Calculated properties

Q: What does rev-vdW-DF2 give for TlGaSSe (P3m1)?
A: The density is 6.151 g/cm³, the mean distance to the nearest neighbour is 2.551 Å, the lattice constant a is 3.881 Å, the lattice constant c is 7.971 Å and the mean distance from the Tl site to its 4 nearest neighbours is 2.682 Å.

Q: What does r2SCAN give for LuCuHgAs$_{2}$ (P3m1, no. 156)?
A: The density is 8.954 g/cm³, the mean distance to the nearest neighbour is 2.612 Å, the lattice constant a is 4.203 Å, the lattice constant c is 7.139 Å and the mean distance from the Hg site to its 4 nearest neighbours is 2.719 Å.

Q: What does HSE06+D3 give for YbBr2 (P-3m1) (remark: doubtful: two programs disagree under rVV10)?
A: The density is 5.681 g/cm³.

Task: estimate the r2SCAN result for In$_{5}$N$_{4}$P (I$\bar{4}$m2, no. 119).
Answer: density 6.322 g/cm³, mean distance to the nearest neighbour 2.218 Å, lattice constant a 3.683 Å, lattice constant c 25.60 Å and mean distance from the In site to its first shell of neighbours 2.191 Å

Q: What does r2SCAN give for TiFeGa (I4mm) (remark: doubtful)?
A: The density is 6.880 g/cm³, the mean distance to the nearest neighbour is 2.610 Å, the lattice constant a is 3.185 Å, the lattice constant c is 8.254 Å and the mean distance from the Ti site to its 13 nearest neighbours is 2.788 Å.

Q: What does r2SCAN give for In$_{2}$Al$_{4}$As$_{3}$P$_{3}$ (P3m1, no. 156)?
A: The density is 3.883 g/cm³, the mean distance to the nearest neighbour is 2.423 Å, the lattice constant a is 4.039 Å, the lattice constant c is 19.83 Å and the mean distance from the P site to its 4 nearest neighbours is 2.440 Å.

Task: estimate the PBEsol result for MgTaAu$_{6}$ (P4/mmm, no. 123).
Answer: density 16.76 g/cm³, mean distance to the nearest neighbour 2.876 Å, lattice constant a 4.082 Å, lattice constant c 8.248 Å and mean distance from the Au site to its 12 nearest neighbours 2.896 Å

Q: What does PBEsol give for Ga2AlP2As (I4/mmm)?
A: The density is 4.923 g/cm³, the mean distance to the nearest neighbour is 2.530 Å, the lattice constant a is 3.643 Å, the lattice constant c is 15.42 Å and the mean distance from the Ga site to its 6 nearest neighbours is 2.585 Å.

Q: What does r2SCAN give for Ru$_{6}$In$_{5}$P (Immm, no. 71)?
A: The density is 10.64 g/cm³, the mean distance to the nearest neighbour is 2.615 Å, the lattice constant a is 4.444 Å, the lattice constant b is 6.392 Å, the lattice constant c is 13.31 Å and the mean distance from the In site to its 14 nearest neighbours is 2.940 Å.

Q: What does r2SCAN give for MnGa$_{2}$BiO$_{8}$ (Cmmm, no. 65)?
A: The density is 6.905 g/cm³, the mean distance to the nearest neighbour is 1.923 Å, the lattice constant a is 6.425 Å, the lattice constant b is 6.477 Å, the lattice constant c is 6.141 Å and the mean distance from the Bi site to its 6 nearest neighbours is 2.095 Å.

Task: estimate the r2SCAN result for La2GaTe (P4/mmm).
Answer: density 5.991 g/cm³, mean distance to the nearest neighbour 3.201 Å, lattice constant a 4.535 Å, lattice constant c 6.403 Å and shortest distance from Ga to another atom 3.201 Å

Q: What does HSE06 give for Rb2AgBiF6 (Fm-3m)?
A: The density is 4.897 g/cm³, the mean distance to the nearest neighbour is 2.476 Å, the lattice constant a is 9.346 Å and the mean distance from the Bi site to its 6 nearest neighbours is 2.245 Å.

Task: estimate the HSE06 result for Sc$_{4}$In$_{3}$N$_{7}$ (I4/mmm, no. 139) (I4/mmm ordered phase, 19% dissimilar pairs).
Answer: density 6.218 g/cm³, mean distance to the nearest neighbour 2.245 Å, lattice constant a 3.222 Å and lattice constant c 32.01 Å

Q: What does PBEsol give for Sr2CdBi2 (Cmc21)?
A: The density is 6.856 g/cm³, the mean distance to the nearest neighbour is 3.105 Å, the lattice constant a is 4.862 Å, the lattice constant b is 18.04 Å, the lattice constant c is 7.793 Å and the mean distance from the Cd site to its 4 nearest neighbours is 2.992 Å.

Task: estimate the r2SCAN+rVV10 result for MnCl3 (R-3).
Answer: density 2.961 g/cm³, mean distance to the nearest neighbour 2.376 Å, lattice constant a 6.069 Å, lattice constant c 17.01 Å and mean distance from the Mn site to its 6 nearest neighbours 2.377 Å

Task: estimate the HSE06 result for CsGaTe$_{2}$ (Ama2, no. 40).
Answer: density 3.927 g/cm³, mean distance to the nearest neighbour 2.947 Å, lattice constant a 6.848 Å, lattice constant b 14.06 Å and mean distance from the Ga site to its 4 nearest neighbours 2.635 Å

Q: What does PBEsol give for Hf$_{3}$VNi$_{4}$ (P4/mmm, no. 123)?
A: The density is 11.73 g/cm³, the mean distance to the nearest neighbour is 2.642 Å, the lattice constant a is 3.119 Å, the lattice constant c is 11.94 Å and the mean distance from the Ni site to its first shell of neighbours is 2.659 Å.

Q: What does r2SCAN give for W$_{3}$Ir (Pm$\bar{3}$n, no. 223)?
A: The density is 19.78 g/cm³, the mean distance to the nearest neighbour is 2.573 Å, the lattice constant a is 4.998 Å and the mean distance from the W site to its 14 nearest neighbours is 2.904 Å.

Q: What does HSE06 give for ZnTiO$_{3}$ (Pnma, no. 62)?
A: The density is 5.421 g/cm³, the mean distance to the nearest neighbour is 1.961 Å, the lattice constant a is 5.196 Å, the lattice constant b is 7.475 Å, the lattice constant c is 5.086 Å and the mean distance from the Zn site to its 8 nearest neighbours is 2.337 Å.
Experiment gives ZnTiO3 (R-3) a density of 5.12 g/cm³ (298 K).

Q: What does r2SCAN give for Rb$_{2}$HgF$_{6}$ (Fm$\bar{3}$m, no. 225) (uniaxial strain ε = -1.6% along [001])?
A: The density is 5.037 g/cm³, the mean distance to the nearest neighbour is 2.299 Å, the shortest distance from Hg to its first shell of neighbours is 2.061 Å, the longest distance from Hg to its first shell of neighbours is 2.110 Å and the mean transverse strain is 0.938 %.

Task: estimate the PBEsol result for NaCaLaBr$_{6}$ (P3, no. 143).
Answer: density 4.623 g/cm³, mean distance to the nearest neighbour 3.024 Å, lattice constant a 7.931 Å, lattice constant c 4.493 Å and mean distance from the Ca site to its 9 nearest neighbours 3.100 Å

Q: What does r2SCAN give for OsP (Pnma, no. 62)?
A: The density is 12.97 g/cm³, the mean distance to the nearest neighbour is 2.320 Å, the lattice constant a is 5.471 Å, the lattice constant b is 3.520 Å, the lattice constant c is 5.881 Å and the mean distance from the Os site to its 6 nearest neighbours is 2.468 Å.

Q: What does r2SCAN give for CoFeBi$_{2}$O$_{8}$ (Cmmm, no. 65) (remark: doubtful: the run may have ended in a false, metastable or unconverged electronic or spin state)?
A: The density is 7.851 g/cm³, the mean distance to the nearest neighbour is 1.928 Å, the lattice constant a is 6.514 Å, the lattice constant b is 6.532 Å, the lattice constant c is 6.569 Å and the mean distance from the Co site to its 6 nearest neighbours is 2.012 Å.

Q: What does PBEsol give for MnLi$_{3}$Zn$_{4}$ (P4/mmm, no. 123)?
A: The density is 5.054 g/cm³, the mean distance to the nearest neighbour is 2.658 Å, the lattice constant a is 2.707 Å, the lattice constant c is 15.13 Å and the mean distance from the Li site to its 12 nearest neighbours is 2.722 Å.

Task: estimate the r2SCAN result for Cu$_{3}$AsSe$_{4}$ (Pm, no. 6).
Answer: density 5.566 g/cm³, mean distance to the nearest neighbour 2.384 Å, lattice constant a 6.450 Å, lattice constant b 4.074 Å, lattice constant c 6.602 Å and β of the conventional cell 90.65 °
Measurements on Cu3AsSe4 (sphalerite) find a density of 5.61 g/cm³ (experimental).

Task: estimate the r2SCAN+D3(BJ) result for C$_{5}$H$_{3}$Cl$_{2}$N (Fmm2, no. 42).
Answer: density 1.650 g/cm³, mean distance to the nearest neighbour 1.266 Å, lattice constant a 6.473 Å, lattice constant b 15.19 Å, lattice constant c 6.060 Å and mean distance from the Cl site to its first shell of neighbours 1.742 Å

Task: estimate the r2SCAN result for Li₂InMnSe₄ (lithium indium manganese selenide) (P2/m).
Answer: density 5.107 g/cm³, mean distance to the nearest neighbour 2.681 Å, lattice constant a 6.630 Å, lattice constant b 3.836 Å, lattice constant c 6.760 Å and β of the conventional cell 109.1 °

Q: What does r2SCAN give for Pd$_{3}$Sb (Pm$\bar{3}$m, no. 221)?
A: The density is 11.23 g/cm³, the mean distance to the nearest neighbour is 2.846 Å, the lattice constant a is 4.025 Å and the mean distance from the Pd site to its 12 nearest neighbours is 2.846 Å.

Task: estimate the PBEsol result for TaRh6Al5 (Cmmm).
Answer: density 9.423 g/cm³, mean distance to the nearest neighbour 2.592 Å, lattice constant a 4.274 Å, lattice constant b 12.78 Å, lattice constant c 6.021 Å and mean distance from the Rh site to its 14 nearest neighbours 2.784 Å

Task: estimate the r2SCAN result for Zr$_{2}$V$_{3}$Mo$_{2}$ (R$\bar{3}$m, no. 166).
Answer: density 7.688 g/cm³, mean distance to the nearest neighbour 2.619 Å, lattice constant a 4.562 Å, lattice constant c 18.95 Å and mean distance from the Zr site to its 14 nearest neighbours 2.963 Å

Task: estimate the r2SCAN result for Hf2TaPdSi4 (Pmm2).
Answer: density 9.737 g/cm³, mean distance to the nearest neighbour 2.565 Å, lattice constant a 3.849 Å, lattice constant b 6.917 Å, lattice constant c 4.846 Å and mean distance from the Pd site to its 6 nearest neighbours 2.497 Å

Task: estimate the r2SCAN result for PTeSe$_{3}$ (P2$_{1}$/m, no. 11) (pressurized to 6 GPa).
Answer: density 6.086 g/cm³, mean distance to the nearest neighbour 2.564 Å and mean distance from the P site to its 5 nearest neighbours 2.445 Å